First-principles data

Q: What does r²SCAN give for B4Ni2V4Zn [No. 71]?
A: The calculated electronic band gap is 0.0 eV.

Q: What does HSE give for sodium thallium fluoride (NaTlF$_2$) [R$\bar{3}$m]?
A: The calculated electronic band gap is 3.3 eV.

Task: estimate the HSE result for NaLiZr2S5 [C2/m].
Answer: calculated electronic band gap 2.0 eV

Task: estimate the HSE result for cesium lithium gallium fluoride (Cs$_2$LiGaF$_6$) [P$\bar{3}$m1].
Answer: calculated electronic band gap 8.8 eV

Q: What does HSE give for rubidium vanadium chloride (RbVCl$_6$) [F$\bar{4}$3m]?
A: The calculated electronic band gap is 1.9 eV.

Task: estimate the r²SCAN+U result for Mn$_3$Fe$_2$O$_2$F$_8$ [Pbcn].
Answer: calculated electronic band gap 2.3 eV

Q: What does HSE give for lithium gallium telluride (Li$_2$Ga$_2$Te$_3$) [C2/m]?
A: The calculated electronic band gap is 1.5 eV.

Q: What does r²SCAN+rVV10 give for C$_2$H$_9$N$_5$Cl$_2$ [P2$_1$/c]?
A: The calculated electronic band gap is 4.2 eV.

Task: estimate the G0W0 with spin-orbit coupling result for potassium lithium telluride (KLiTe) [P4/nmm].
Answer: calculated electronic band gap 4.0 eV

Q: What does DD-r²SCANH with spin-orbit coupling give for LuSeF [P4/nmm]?
A: The calculated electronic band gap is 2.2 eV.

Q: What does r²SCAN give for chromium aluminum germanide (CrAlGe) [Fdd2]?
A: The calculated electronic band gap is 0.0 eV.

Task: estimate the HSE result for Li$_3$La$_3$Bi$_4$ intermetallic [I$\bar{4}$3d].
Answer: calculated electronic band gap 0.6 eV